DFT results

Oxygen vacancies in magnesium oxide (N_defect = 1E+20 cm-3, zero defect charge) was studied in HSE06 (partly with r2SCAN force constants) + T-matrix and Boltzmann transport (remark: the same calculation in r2SCAN missed its lab check; the change in the bonds probably reaches beyond the atoms calculated; a lower structure may have been missed; this charge state may not be the stable one), where its mean phonon-defect scattering rate τ⁻¹ at a frequency of 2 THz equals 0.23 ns⁻¹, its mean phonon-defect scattering rate τ⁻¹ at a frequency of 3 THz equals 1.1 ns⁻¹, its mean phonon-defect scattering rate τ⁻¹ at a frequency of 4 THz equals 3.0 ns⁻¹, its mean phonon-defect scattering rate τ⁻¹ at a frequency of 6 THz equals 16 ns⁻¹, its mean phonon-defect scattering rate τ⁻¹ at a frequency of 8 THz equals 49 ns⁻¹ and its mean phonon-defect scattering rate τ⁻¹ at a frequency of 12 THz equals 54 ns⁻¹.
B and Lu co-doped wurtzite AlN (4.17% and 4.17% of cation sites, respectively) (zero stress, single Al44B2Lu2N48 SQS, monodomain state) was studied in GGA-PBEsol (remark: not checked against measurements), where its C11 equals 363 GPa, its C12 equals 137 GPa, its C13 equals 114 GPa, its C33 equals 341 GPa and its C44 equals 106 GPa.
the intermediate in the aqueous cleavage of the Ge-H bond of Ge(SiH3)2F-H (a cluster model of SiGe) by OH⁻ (3 further explicit waters, etchant at 1 mol/L, associative path; at this point: adduct) was studied in ωB97M-V/SMD//B3LYP-D4, where its WBI(Ge–H_leaving) equals 0.94, its net atomic charge of the germanium centre from intrinsic atomic orbitals equals 0.50 e, its intrinsic atomic orbital (IAO) charge of the departing hydrogen equals -0.09 e and its Wiberg index of the Ge–O bond just formed equals 0.58.
Within DFT-LDA, monoclinic Hf0.5Zr0.5O2, space group P21/c, with Ge substituted on 6.25% of the cation sublattice (εxx = εyy = 0% referred to the polar phase's (001) plane, this phase's own lowest-energy orientation, one SQS realization, Hf15Zr15Ge2O64) (remark: not checked against measurements) is found to have a ΔE relative to the polar Pca2_1 film of -27.9 meV per formula unit.
The reaction N-H* + Mo(NMe2)4 → N-Mo(NMe2)3* + HNMe2 (Mo(NMe2)4 = tetrakis(dimethylamido)molybdenum) on (3 NH2 + 1 NH3) per 4 top Al atoms on AlN(0001) (1.00 nm² periodic slab model) was studied in r2SCAN+rVV10 (remark: not checked against measurements; a structure isn't fully relaxed; the polar slab has an unscreened field), where its overall reaction energy, separated reactants to separated products equals -0.29 eV.
Within HISS, a Si dangling bond (backed by two N and one O) with added Cl near the interface of Si4O5N2 on Si(001) (in the amorphous Si4O5N2, 1.9 Å away from interface 1) (remark: one site in one model; shallow levels aren't counted; a lower structure may be missing) is found to have a Fermi-level-independent charge state within the band gap of Si of 0.00 e.
Within LAK on r2SCAN geometries, a Ga atom (neighbours O at 1.83, 1.89, 1.89 and 2.06 Å; nearest metal In at 2.96 Å; 1.69 Å from the defect) at an O vacancy (charge +1; the missing O was bonded to 3 In and 1 Ga; nearest metals Ga at 1.7 Å, In at 1.9 Å, In at 2.4 Å, In at 3.2 Å and Ga at 3.4 Å) in amorphous In-Ga oxide (In:Ga = 3:1) (remark: a learned potential made the glass; it may ionize in a larger cell; this form is never the stable one in HSE06) is found to have a s-projected atomic spin population (PAW sphere) of 0.043 electrons, an on-site p spin magnetisation within the PAW radius of 0.047 electrons and a d component of the site-projected spin magnetisation (PAW sphere) of 0.010 electrons.
Within vdW-DF2, O2 adsorbate on the clean (111) surface of aluminum (coverage 0.91 per nm², reacted: split into 2 × O (on Al), 1 O-O bond opened) is found to have a shortest adsorbate–surface O–Al distance of 1.85 Å.
A Ga atom (bonded to 4 O; to 5 O without the defect; 3.86 Å from the defect) at interstitial H (charge +1; as a hydroxyl; nearest metals Ga at 2.6 Å, In at 2.6 Å, In at 2.6 Å, In at 3.0 Å and Zn at 3.2 Å) in amorphous In-Ga-Zn-O (In:Ga:Zn = 3:1:1) was studied in HSE06 on r2SCAN geometries (remark: such values missed their lab check; a learned potential made the glass), where its ⁷¹Ga quadrupolar coupling constant C_Q equals 8.5 MHz.
the Σ7 (321)[-111] symmetric tilt grain boundary in CsCl-type RuAl was studied in r²SCAN (remark: not checked against measurements), where its grain-boundary energy γGB equals 1.542 J m⁻² and its interface excess volume per area equals 0.24 Å.
lone zirconium atom on a free-standing one-layer 1H-WS2 membrane with one vacant S column (two S atoms missing) was studied in r2SCAN+rVV10 (remark: not checked against measurements), where its through-sheet diffusion barrier from where the atom lands equals 4.96 eV.
Within HSE, a Si dangling bond (backed by two Si and one O) near the interface of SiO2 on Si(001) (model 3) (0.7 Å into the Si from interface 2, total charge 0, reaction: Si• + HF → Si-F + H) (remark: one path at one site in one model; the released atom ends up bonded, not free; not checked against measurements) is found to have an energy of the reaction-path starting point relative to the neutral dangling bond and HF at infinite separation of 0.44 eV, a final-state energy, EFS, with the bare neutral dangling bond and HF in the gas phase as the energy zero of -0.28 eV and an energy of the separated products relative to the separated reactants of 0.31 eV.
The (3 2 -1) surface of WSi2 (C11b structure, unreconstructed, vicinal to (110), lowest-energy edge termination in PBEsol at midway chemical potentials, whose least coordinated atom is Si with 5 neighbours, stoichiometric) was studied in LDA on rescaled PBEsol geometries (remark: not checked against measurements), where its surface formation energy equals 2.71 J m⁻².
PF on the Al/Co-terminated (110) surface of CoAl was studied in RPBE//rev-vdW-DF2 (remark: the same calculation in rev-vdW-DF2 missed its lab check), where its E_form (ref. HF(g), PH3(g), H2(g)) equals -1.41 eV.
the MoSi2(110) surface step CH3CH(a) → CH3C(a) + H(a) (tetragonal phase, Mo/Si-terminated) was studied in harmonic transition-state theory on RPBE//rev-vdW-DF2, where its 200 °C forward rate constant, log10(k/s⁻¹) equals 12.2, its 300 °C forward rate constant, log10(k/s⁻¹) equals 12.4, its 400 °C forward rate constant, log10(k/s⁻¹) equals 12.5 and its log10 of the reverse rate constant in s⁻¹ at 300 °C, per site at unit coverages equals 6.5.
Within r2SCAN+rVV10, antipolar orthorhombic (Pbca) HfO2 with Sn on 18.8% of the cation sites (stress-free, one quasi-random Hf26Sn6O64 cell) is found to have a mean Bader charge on Sn atoms of 2.60 e, a mean Bader charge on Hf atoms of 2.73 e and a mean Bader charge on O atoms of -1.35 e.